First-principles data

trigonal RuRhCoAl [P3m1, no. 156], (11-20) slab, 8.2 Å thin film by r2SCAN+rVV10 → electron work function 4.39 eV
orthorhombic MgCd2Zn2S5 [Imm2, no. 44], (010) slab, 7.9 Å thin film by HISS+SOC → ionization potential (IP) 7.05 eV
trigonal Cu2SnP2 [P-3m1, no. 164], (10-11) slab, 11.8 Å thin film by LDA → electron work function 4.85 eV
cubic NbV4In [F-43m, no. 216], neutral vanadium antisite on the Nb site, 24 atoms/cell by r²SCAN → near-Fermi-level density of states (DOS, window half-width ≈ 0.4 eV) 1.179 states/eV per atom
monoclinic Zn7Al [C2/m, no. 12] by r²SCAN → lattice constant a 5.486 angstrom, unit-cell parameter b 5.486 angstrom, c lattice constant 8.224 angstrom
orthorhombic Cr3C2 [Cmcm, no. 63], (110) slab, 8.0 Å thin film by HSE → near-Fermi-level density of states (DOS, window half-width ≈ 0.2 eV) 0.510 states/eV per atom
tetragonal CsNa2TaS4 [I-42m, no. 121] by GGA-PBEsol → Voigt–Reuss–Hill shear modulus 8.18 GPa, aggregate Young's modulus Y (VRH) 21.88 GPa, C11 45.61 GPa, C12 19.21 GPa, C13 12.71 GPa, C33 28.58 GPa
Rh2Au3Zn4 [P-3m1] by GGA-PBEsol → incompressibility 170 GPa
trigonal BaGa2Ge2 [P-3m1, no. 164], (10-11) slab, 6.7 Å thin film by r²SCAN → ⟨dNN⟩ 2.636 angstrom, z_max − z_min of the slab's atomic positions 4.232 angstrom, separation of the closest pair of atoms 2.423 angstrom
tetragonal La2SbO2 [I4/mmm, no. 139], (101) slab, 11.5 Å thin film by r²SCAN → ⟨dNN⟩ 2.484 angstrom, z_max − z_min of the slab's atomic positions 10.26 angstrom, separation of the closest pair of atoms 2.221 angstrom
CdHg2S3 [Cc], P substituting for S (site 3 of 3), 1 in 18 by WC → theoretical ε(lowest unoccupied) − ε(highest occupied) 0.000 eV
Ti4AuC2As [P-6m2], Cu substituting for Au, 1 in 4 by LDA (remark: doubtful: it includes the strain energy of another functional's geometry) → substitutional energy 1.06 eV
triclinic Y3Co2Sn3 [P-1, no. 2], substitutional Pb impurity at the Sn site (3-fold site), 1-in-12 replacement by HSE → substitutional energy 0.71 eV
tetragonal SrPt2ZnGe [I-4m2, no. 119], (100) slab, 10.8 Å thin film by r²SCAN → specific surface energy 1.02 J/m²
CdO, (101)-cut slab, ~10 Å thick by GGA-PBEsol → theoretical band gap 0.85 eV
monoclinic LaPdAuSn2 [P2_1/m, no. 11], (010) slab, 6.9 Å thin film by r²SCAN → electron work function 4.07 eV
monoclinic Nb6Si5 [C2/c, no. 15], neutral Si-site vacancy (next to 8 Nb and 2 Si), 44 atoms/cell by GGA-PBEsol → near-Fermi-level density of states (DOS, window half-width ≈ 0.4 eV) 0.553 states/eV per atom
tetragonal Sc2NbZn [P4/mmm, no. 123], (110) slab, 8.7 Å thin film by HSE03 → electron work function 3.80 eV
hexagonal CaCuAs [P-6m2, no. 187], (11-20) slab, 6.1 Å thin film by HSE (remark: doubtful: it includes the strain energy of another functional's geometry) → specific surface energy 1.03 J/m²
monoclinic Sr3LaPt8 [Cm, no. 8], neutral interstitial C atom, 36 atoms/cell by HSE → near-Fermi-level density of states (DOS, window half-width ≈ 0.4 eV) 0.416 states/eV per atom
Ti2NbSi2 [P4/mbm], neutral Nb vacancy, 30-atom cell by EV93 → near-Fermi-level density of states (DOS, window half-width ≈ 0.4 eV) 0.607 states/eV per atom
Rh3Ga, (111)-cut slab, approximately 13 Å thick, with Al on the outermost Ga sites by GGA-PBEsol → electron work function 5.02 eV
Cd2Mn3O8 [C2/m], (110) surface, 10.0 Å film by r²SCAN (remark: not the ground state) → net spin moment 0.69 μB per atom
orthorhombic Fe14CoGe [Cmmm, no. 65], neutral Fe-site vacancy (site 3 of 6), 32 atoms/cell by GGA-PBEsol → average displacement of first-nearest-neighbor atoms away from the defect site -0.065 angstrom, maximum change in position of a host atom 0.070 angstrom
cubic MgLa3O [Pm-3m, no. 221], neutral La-site vacancy, pure-element reservoirs, 40-atom supercell by GGA-PBEsol (remark: doubtful) → formation enthalpy 1.88 eV
rhombohedral CoI3 [R-3, no. 148], 2D sheet, 3-layer stack by r²SCAN → ionization potential (IP) 5.71 eV
Cr2GaC [R-3m], (11-20) surface, 4.3 Å film by GGA-PBEsol → net spin moment 0.50 μB per atom
hexagonal Mg3Y3RhPd2 [P-62m, no. 189], (10-10) slab, 6.3 Å thin film by HSE → theoretical band gap 0.00 eV
Hg2SnGeP4 [I-4] by BEEF-vdW → cell volume per atom 25.2 Å³ per atom
bridgmanite (MgSiO3) [Pnma] by DD-RSH-CAM → theoretical largest gap near EF 9.732 eV, theoretical ε(lowest unoccupied) − ε(highest occupied) 9.732 eV; vs expt.: MgSiO3 (enstatite, Pbca): band gap 8.8 eV (300 K, normal-incidence specular reflectance)
monoclinic Cu4In3GaO8 [P2/m, no. 10], neutral O-site vacancy (site 2 of 4), 32 atoms/cell by DD-r2SCANH → theoretical largest gap near EF 2.565 eV, theoretical ε(lowest unoccupied) − ε(highest occupied) 2.565 eV
orthorhombic HfZr5C2P2 [Amm2, no. 38] by PET-OMAD-S (machine-learned potential) → enthalpy of formation -1.16 eV atom⁻¹